Computed values

tin-doped InAlP2 (P-4m2) with [Sn_Al] = 1.4×10²¹ cm⁻³ (12.5% of that sublattice) (ordered alloy, periodic array of neutral dopants, at the undoped r2SCAN lattice, no spin-orbit coupling) was studied in TASK on r²SCAN geometries (remark: not checked against measurements; its carriers are neither clearly free nor bound), where its Sn character of the CBM equals 5.2 % and its minority-minus-majority spin splitting of the conduction band minimum (CBM) equals 0.044 eV.